* Al2BIr6, (111) film, ~9 Å thick, indexed on the ordered crystal's axes: DFT-HSE06 DOS within ~0.2 eV of EF 0.565 states/eV per atom
* (11-20)-oriented hexagonal B4YZr surface (P6/mmm), film thickness 6.4 Å: SG4 DOS within ~0.2 eV of EF 0.555 states/eV per atom
* (110)-oriented monoclinic SeSnTe surface (C2/m), film thickness 15.1 Å: TM DOS within ~0.2 eV of EF 0.350 states/eV per atom
* hexagonal Sc2SeTe (P-6m2): r2SCAN+SOC DOS within ~0.2 eV of EF 0.645 states/eV per atom, average electron speed at the Fermi level 3.040 10⁵ m/s
* (110)-oriented orthorhombic LaPt2Y surface (Amm2), film thickness 10.2 Å: DFT-HSE06 DOS within ~0.2 eV of EF 0.652 states/eV per atom
* (100)-oriented monoclinic RhRu5 surface (C2/m), film thickness 9.4 Å: DFT-PBEsol DOS within ~0.2 eV of EF 1.224 states/eV per atom
* rhombohedral Sb3Sn (R-3m): HISS+SOC DOS within ~0.2 eV of EF 0.245 states/eV per atom
* NiSi, (001) film, about 8 Å thick, with Co for the outermost Ni: MGGAC DOS within ~0.2 eV of EF 0.365 states/eV per atom
* Co2In3 (P-3m1): SOGGA DOS within ~0.2 eV of EF 0.988 states/eV per atom, spin polarisation of the electronic states near the Fermi level -35.45 %, maximum local spin moment 0.462 μ_B
* La2Sc, (110) film, ~10 Å thick: mBEEF DOS within ~0.2 eV of EF 1.624 states/eV per atom
* TiRhP (P-62m): DFT-HSE06 DOS within ~0.2 eV of EF 0.312 states/eV per atom
* (010)-oriented monoclinic Au6Mg2Pd surface (C2/m), film thickness 7.9 Å: vdW-DF3-opt1 (remark: doubtful) DOS within ~0.2 eV of EF 0.350 states/eV per atom
* (100)-oriented tetragonal Hf2IrSi2 surface (P4/mbm), film thickness 9.3 Å: DFT-PBEsol (remark: doubtful) DOS within ~0.2 eV of EF 0.363 states/eV per atom
* ZrTi3N2 (Amm2), (010) surface, 6.9 Å film: DFT-HSE06 DOS within ~0.2 eV of EF 0.358 states/eV per atom
* Fe3Ni7 (C2/m): DFT-PBEsol DOS within ~0.2 eV of EF 0.845 states/eV per atom, spin polarisation of the electronic states near the Fermi level -61.36 %, arithmetic mean of the Voigt and Reuss shear moduli 105.1 GPa, Hill-averaged Young's modulus 272.1 GPa, maximum local spin moment 2.828 μ_B, Poisson's ratio (Hill) 0.294
* (100)-oriented orthorhombic CuLa3 surface (Pnma), film thickness 7.0 Å: HISS DOS within ~0.2 eV of EF 1.067 states/eV per atom
* (11-20)-oriented trigonal CHfTeZr surface (P-3m1), film thickness 3.5 Å: DFT-r2SCAN DOS within ~0.2 eV of EF 0.779 states/eV per atom
* (100)-oriented tetragonal Ba8Ca surface (I4/mmm), film thickness 19.1 Å: DFT-PBEsol DOS within ~0.2 eV of EF 1.899 states/eV per atom
* (0001)-oriented rhombohedral BaPb3 surface (R-3m), film thickness 22.9 Å: DFT (LDA) DOS within ~0.2 eV of EF 0.484 states/eV per atom
* (100)-oriented tetragonal AgBaGe2Mg surface (I-4m2), film thickness 4.5 Å: HISS+SOC (remark: doubtful) DOS within ~0.2 eV of EF 0.377 states/eV per atom
* orthorhombic zirconium monogermanide (Pnma): r2SCAN+SOC DOS within ~0.2 eV of EF 0.222 states/eV per atom
* (100)-oriented orthorhombic SbSeZr surface (Immm), film thickness 9.4 Å: DFT-HSE06 DOS within ~0.2 eV of EF 0.120 states/eV per atom
* Ti2AgAl3 (Cmmm), (010) surface, 18.6 Å film: DFT-PBEsol DOS within ~0.2 eV of EF 0.648 states/eV per atom
* Zr2RhNi6 (C2/m), (001) surface, 18.0 Å film: BEEF-vdW DOS within ~0.2 eV of EF 1.104 states/eV per atom